orthorhombic phosphorus in Cmce, black-phosphorus-type structure, axes a < c < b, in tension along [100], other stresses relaxed; r²SCAN+rVV10; gap between the layers (at 0% tensile strain) 3.223 Å; gap between the layers (at 1% tensile strain) 3.214 Å; gap between the layers (at 2.5% tensile strain) 3.195 Å; gap between the layers (at 5% tensile strain) 3.156 Å; gap between the layers (at 7.5% tensile strain) 3.105 Å; gap between the layers (at 10% tensile strain) 3.050 Å